Formula; Symmetry; System; Functional; Remark; Result
Ca8Te3SeF8; C2/m; -; SevenNet-0 (machine-learned potential); -; "Hill-averaged shear modulus G_H 14.70 GPa; aggregate Young's modulus Y (VRH) 39.85 GPa; ν (Hill average) 0.356; longitudinal wave velocity of the polycrystalline aggregate 4.074 km/s; aggregate shear-wave velocity V_S 1.929 km/s; Θ_D (elastic) 239.5 K"
tetragonal Au2InGaTe4; #121; constrained to the Ag2InGaTe4 lattice; DFT-PBEsol; -; "Hill-averaged shear modulus G_H 16.66 GPa; aggregate Young's modulus Y (VRH) 44.95 GPa; elastic tensor component C11 62.18 GPa; elastic tensor component C12 43.02 GPa; elastic tensor component C13 43.02 GPa; elastic tensor component C33 64.98 GPa"
hexagonal CoZn8; #189; -; PET-OMat-S (machine-learned potential); -; "Hill-averaged shear modulus G_H 21.64 GPa; aggregate Young's modulus Y (VRH) 59.28 GPa; elastic tensor component C11 127.3 GPa; elastic tensor component C12 68.79 GPa; elastic tensor component C13 51.94 GPa; elastic tensor component C33 95.63 GPa"
orthorhombic Ba2CdPBi; #36; -; MACE-MPA-0+D3(BJ) (machine-learned potential); -; "Hill-averaged shear modulus G_H 17.64 GPa; aggregate Young's modulus Y (VRH) 45.47 GPa; ν (Hill average) 0.289; longitudinal wave velocity of the polycrystalline aggregate 3.086 km/s; aggregate shear-wave velocity V_S 1.682 km/s; Θ_D (elastic) 173.4 K"
trigonal Pt2ZnPb2; #164; -; PET-OMat-S (machine-learned potential); -; "Hill-averaged shear modulus G_H 15.09 GPa; aggregate Young's modulus Y (VRH) 41.19 GPa; elastic tensor component C11 108.8 GPa; elastic tensor component C12 60.06 GPa; elastic tensor component C13 40.23 GPa; elastic tensor component C33 41.54 GPa"
NiAs-type NbS; -; optimized from the NiAs prototype; PET-MAD-S 1.6 (machine-learned potential); -; "Hill-averaged shear modulus G_H 89.96 GPa; aggregate Young's modulus Y (VRH) 228.4 GPa; elastic tensor component C11 232.2 GPa; elastic tensor component C12 116.1 GPa; elastic tensor component C13 129.1 GPa; elastic tensor component C33 282.9 GPa"
orthorhombic Pb4SSe3; #65; -; DFT-PBEsol; -; "Hill-averaged shear modulus G_H 30.90 GPa; aggregate Young's modulus Y (VRH) 78.23 GPa; ν (Hill average) 0.266; longitudinal wave velocity of the polycrystalline aggregate 3.431 km/s; aggregate shear-wave velocity V_S 1.938 km/s; Θ_D (elastic) 212.1 K"
Cs2TaBr6; Fm-3m; -; PET-MAD-S 1.6 (machine-learned potential); -; "Hill-averaged shear modulus G_H 7.36 GPa; aggregate Young's modulus Y (VRH) 18.21 GPa; elastic tensor component C11 18.54 GPa; elastic tensor component C12 7.99 GPa; elastic tensor component C44 9.21 GPa; ν (Hill average) 0.236"
Li3PdGa2Al3; P-62m; -; DFT-PBEsol; -; "Hill-averaged shear modulus G_H 37.34 GPa; aggregate Young's modulus Y (VRH) 95.28 GPa; elastic tensor component C11 144.9 GPa; elastic tensor component C12 39.73 GPa; elastic tensor component C13 37.48 GPa; elastic tensor component C33 120.3 GPa"
BaCo2Si; P63/mmc; -; DFT (r2SCAN); doubtful; "Hill-averaged shear modulus G_H 30.82 GPa; aggregate Young's modulus Y (VRH) 81.93 GPa; elastic tensor component C11 201.3 GPa; elastic tensor component C12 77.63 GPa; elastic tensor component C13 16.82 GPa; elastic tensor component C33 130.4 GPa"
trigonal Y6O6TeS2; #162; -; MACE-MPA-0 (machine-learned potential); -; "Hill-averaged shear modulus G_H 54.03 GPa; aggregate Young's modulus Y (VRH) 136.1 GPa; elastic tensor component C11 155.3 GPa; elastic tensor component C12 61.46 GPa; elastic tensor component C13 58.50 GPa; elastic tensor component C33 182.5 GPa"
monoclinic In3Ga4P6As; #8; -; PET-MAD-S 1.6 (machine-learned potential); -; "Hill-averaged shear modulus G_H 39.75 GPa; aggregate Young's modulus Y (VRH) 100.1 GPa; ν (Hill average) 0.259; calculated Vickers hardness (empirical relation) 6.003 GPa; longitudinal wave velocity of the polycrystalline aggregate 5.159 km/s; aggregate shear-wave velocity V_S 2.944 km/s"